Calculated properties

Si(111) capped by a monolayer of H, one on each topmost Si, etch step (*Si)SiH2Cl + H(g) → *Si• + SiH3Cl(g) (H• breaking the last Si-Si back bond), in-plane supercell area: 1.15 nm2 by HSE06-D3(BJ)//r2SCAN+rVV10 (remark: not checked against measurements) => adsorption energy before reaction (negative if bound) -0.02 eV, reaction energy (from the separated reactants to the separated products) -0.72 eV, reaction energy (from the separated reactants to the adsorbed products, before desorption) -1.11 eV, desorption energy of the gaseous product 0.38 eV
amorphous SiO2 with 4.1 Si-CH3 per nm², etch step (*O)2Si(CH3)2 + H2O(g) → (*O)Si(CH3)2(OH) + *OH (H2O breaking the Si-O back bond), at the Si that starts bonded to O at 1.64, O at 1.65, C at 1.84 and C at 1.85 Å, whose 1.64 Å bond breaks, 1.45 nm² cell by r2SCAN+rVV10 (remark: not checked against measurements; one patch of a glass that a learned potential made; one site of one small amorphous model) => adsorption energy before reaction (negative if bound) -0.43 eV, reaction energy (from the separated reactants to the product, at the best site found) -0.83 eV
Si(110) surface with all other surface sites capped by H, reaction Si2H6(g) → Si2H5* + H* (dissociative adsorption; Si2H5 goes to the Ge atom and H to the Si atom) at two bonded surface atoms (bare Si and bare Ge), 1.25 nm² simulation cell by RPBE//r2SCAN+rVV10 (remark: not checked against measurements) => adsorption energy before reaction (negative if bound) 0.23 eV, reaction energy (from the separated reactants to the product) -1.20 eV